DFT results

La2Pd6BSn (C2/m), neutral native tin interstitial (Sn_i), relative to the pure elements, supercell of 30 atoms by PET-OMAD-S (machine-learned potential) -> formation energy E_f 0.04 eV
Y6PSe3S2 (C2/m), (010) surface, 5.9 Å film by HSE06 -> electron work function 2.44 eV
SrCd2Ge2(100) slab (I4/mmm), 8.9 Å thick by PBEsol -> specific surface energy 0.77 J/m²
YAgSSe (R-3m) by HSE06 -> theoretical widest DOS gap near the Fermi level E_F 2.437 eV, theoretical energy gap between occupied and unoccupied states 2.437 eV